Calculated properties

GGA-PBEsol run on CsFeGaF6 (space group P312), (11-20) surface, 5.4 Å film (remark: doubtful: the result may have an error that comes from the set-up or the analysis) finished: maximum local spin moment = 3.292 μ_B
r²SCAN-L run on Rb2LaNb2O7Cl (space group No. 123), nitrogen on the oxygen site (NO) (6-fold site), 14.3% N doping (remark: doubtful: differences from other cells or methods may come from unequal k-meshes, smearings or other settings) finished: maximum local spin moment = 0.582 μ_B
rVV10 run on MnS6F2 (space group No. 12), free-standing 2D crystal, thickness 1 layer (remark: not the ground state) finished: maximum local spin moment = 4.287 μ_B
r²SCAN+rVV10 run on Cd4MnSe4Te (space group No. 82) finished: maximum local spin moment = 4.486 μ_B